Simulation summary

## MgGaAlO4 [P4122, no. 91]
DFT (r2SCAN) results
stiffness matrix element C11: 385 GPa
stiffness matrix element C12: 84.4 GPa
stiffness matrix element C13: 153 GPa
stiffness matrix element C33: 304 GPa
stiffness matrix element C44: 151 GPa
stiffness matrix element C66: 81.4 GPa

## TiSe [Pnma, no. 62]
DFT (r2SCAN) results
1D u_rms(Ti) at 298 K: 0.074 Å
1D u_rms(Se) at 298 K: 0.070 Å